DFT results

| compound | case | method | remark | result |
|---|---|---|---|---|
| Σ51 (551)[1-10] symmetric tilt grain boundary in fluorite CoSi2 | - | RPBE | not checked against measurements; may include another fault beside the boundary; a lower structure may exist; may depend on the cell's size | work of separation (W_sep) 2.22 J/m2 |
| the hcp Ru(0001) / 12.3 H atoms per nm² / hcp Ru(0001) junction | listed from the bottom up, close-packed rows parallel | DFT (r2SCAN) | this method missed its lab check; an idealized interface | work of separation at the weakest cut 3.77 J/m2 |
| Σ3 (110) twist grain boundary in L12 Al3Sc | - | RPBE | not checked against measurements; the cut leaves faces that lie above the crystal's plain ones | work of separation (W_sep) 1.88 J/m2 |
| hcp Ru(0001) / 7.2 F atoms per nm² / CsCl-type RuAl(110) junction | layers bottom-up, 15:8 surface cells, max. strain 2%, close-packed directions parallel | DFT (r2SCAN) | this method missed its lab check; an idealized interface; the parted faces rebuild; a lower structure may exist | work of separation at the weakest cut 2.65 J/m2 |
| the Σ55 (756)[11-2] symmetric tilt grain boundary in bcc Nb | - | DFT (r2SCAN) | not checked against measurements; the work of separation may be too high | work of separation (W_sep) 3.82 J/m2 |
| the Σ7 (111) twist grain boundary in diamond-cubic C | - | DFT (r2SCAN) | not checked against measurements; the cut leaves faces that lie above the crystal's plain ones | work of separation (W_sep) 7.51 J/m2 |
| Σ37 (743)[-111] symmetric tilt grain boundary in diamond-cubic Si | - | DFT-PBEsol | not checked against measurements; may depend on the cell's size | work of separation (W_sep) 2.32 J/m2 |
| bcc Mo(110) / 7.5 N atoms per nm² / CsCl-type NiAl(110) junction | listed bottom to top, common cell with 9:6 surface unit cells, peak strain 2.5%, successive crystals' close-packed directions rotated 16° | RPBE | the same calculation in r2SCAN missed its lab check; an idealized interface; the parted faces rebuild; a lower structure may exist | work of separation at the weakest cut 1.67 J/m2 |
| Σ57 (871)[-111] symmetric tilt grain boundary in fcc Al | - | RPBE | not checked against measurements; the work of separation may be too high; may not be converged; may depend on the cell's size | work of separation (W_sep) 1.51 J/m2 |
| Σ5 (001) twist grain boundary in fcc Ag | - | RPBE | not checked against measurements | work of separation (W_sep) 0.88 J/m2 |
| symmetric [11̄00] tilt GB on the (112̄3) plane in hcp Hf | - | RPBE | not checked against measurements; the boundary is a wide layer | work of separation (W_sep) 2.85 J/m2 |
| 7.5 Cl atoms per nm² between two MnP-type PtSi(010) crystals | lower layer first, close-packed rows parallel | DFT (r2SCAN) | this method missed its lab check; an idealized interface; the parted faces rebuild; a lower structure may exist | work of separation at the weakest cut 0.32 J/m2 |
| Σ29 (423)[112̄] symmetrical tilt grain boundary in face-centered cubic rhodium | - | DFT-PBEsol | not checked against measurements | work of separation (W_sep) 4.09 J/m2 |
| bcc Mo(110) / 7.2 F atoms per nm² / hcp Ru(0001) junction | listed bottom to top, common cell with 14:15 surface unit cells, peak strain 1.4%, successive crystals' close-packed directions rotated 11° | DFT (r2SCAN) | this method missed its lab check; an idealized interface; the parted faces rebuild | work of separation at the weakest cut 2.53 J/m2 |
| Σ11 (113) STGB with a [11̄0] tilt axis in fcc Cu | - | RPBE | not checked against measurements | work of separation (W_sep) 2.40 J/m2 |
| (314̄4) twin boundary in hcp Zr | - | DFT (r2SCAN) | not checked against measurements; r2SCAN puts another bulk phase lower; a lower structure may exist; the work of separation may be too high; may not be converged; may depend on the cell's size; the boundary is a wide layer | work of separation (W_sep) 2.95 J/m2 |